Calculated properties

Q: What does r2SCAN molecular dynamics give for a PKA on the F sublattice of aluminum trifluoride (α-AlF3 structure, bonded to 2 Al, 176-atom cell at 0 K, kicked along [0.76 0.24 -1 0.91], 28° from pointing at a bonded neighbour, on a line that passes 0.7 Å from the F atom 5.0 Å ahead, one trajectory after a recoil of 46.9 eV)?
A: The excess potential energy over the defect-free crystal at t = 30.23 fs is 24.94 eV, the excess potential energy over the defect-free crystal at t = 45.3 fs is 25.80 eV, the excess potential energy over the defect-free crystal at t = 68.39 fs is 30.39 eV, the excess potential energy over the defect-free crystal at t = 101.51 fs is 25.98 eV, the excess potential energy over the defect-free crystal at t = 152.03 fs is 22.20 eV and the excess potential energy over the defect-free crystal at t = 228.01 fs is 20.17 eV.

Task: estimate the rev-vdW-DF2//r2SCAN+rVV10 result for anatase TiO2(001) fluorinated with 4.7 terminal F nm⁻², plus 1.6 HF nm⁻² adsorbed (1.28 nm² cell) (remark: a rebuilt layer, which a real surface needn't reach).
Answer: surface-modification-induced change in vacuum level relative to the electrostatic potential at the slab center -0.52 eV

Q: What does HSE06 on r2SCAN geometries give for an O atom (bonded to 1 In, 1 Ga and 2 Zn; 3.85 Å from the defect) at interstitial H (charge -1; as H on metal; nearest metals Ga at 1.6 Å, Ga at 2.0 Å, Ga at 2.9 Å, In at 3.0 Å and Zn at 3.3 Å) in amorphous In-Ga-Zn-O (In:Ga:Zn = 1:3:6) (remark: such values missed their lab check; a learned potential made the glass; usually not the lowest form at this charge)?
A: The ¹⁷O C_Q is 2.40 MHz.

Q: What does r2SCAN+rVV10 with PBEsol's Born charges and ε∞ give for B-doped rutile TiO2 (3 B on Ti sites and 1 on interstitial sites per 16 f.u.) (lowest arrangement found, stress-free, space group P1, the ideal rutile cell's axes a ≤ b, single domain at 0 K and fixed strain) (remark: this method missed its lab check; the rutile cell can't hold a distortion that may lower it; the cell is polar, so this may be a frozen ferroelectric's response; undoped rutile TiO2 comes out much too soft)?
A: The smallest principal value of the zero-frequency dielectric tensor is 44.6, the intermediate principal value of the static permittivity tensor is 50.9 and the largest principal static dielectric constant is 95.7.

Q: What does harmonic transition-state theory on optB88-vdW//rev-vdW-DF2 give for Si2H6* → SiH3SiH2* + H* on Cl-precovered Co/Si-terminated CoSi(100) (8.5 Cl/nm²) (1.17 nm² cell) (remark: the same calculation in rev-vdW-DF2 missed its lab check on clean surfaces' barriers; the surface itself rearranges; the layer rearranges into a higher form than its reference, and a lower one may exist)?
A: The log10 kb (s⁻¹ per site, unit coverages) at 300 °C is 12.2.

Q: What does r2SCAN-D4/SMD//B3LYP-D4 give for the aqueous cleavage of the Si-O bond of Si(OSiH3)F2-OSiH3 (a cluster model of SiO2) by OH⁻ (2 further explicit waters, etchant at 1 mol/L, associative path) (remark: this method missed its lab check; the change with temperature is unreliable)?
A: The log₁₀(k_TST/s⁻¹) per bond (80 °C, [etchant] = 1 M) is 5.0.

Task: estimate the r2SCAN+rVV10//rev-vdW-DF2 result for CoCl adsorbed on Al/Co-terminated CoAl(110) precovered with 3.3 CH3CH(CH2)CH3 per nm² (0.91 nm² cell) (remark: the same calculation in rev-vdW-DF2 missed its lab check on clean surfaces; the energy of spin polarization is rev-vdW-DF2's; the program warned about an electronic state; the slab's lower magnetic state isn't used).
Answer: ΔΔE_ads vs. clean surface (positive = weaker binding) -0.40 eV

Task: estimate the ωB97M-V/C-PCM//B3LYP-D4 result for Si-Ge bond oxidation by H2O2 + F⁻ (aqueous, SiGe cluster model SiH(OH)2-GeH3) (3 further explicit waters, etchant at 1 mol/L, its parts already together, multistep oxidation) (remark: this method missed its lab check; the change with temperature is unreliable; ωB97M-V's barriers for Ge and SiGe are far above those from measured etch rates).
Answer: common logarithm of the transition-state theory (TST) rate per bond per second with 1 molar pre-associated etchant at 80 °C 4.8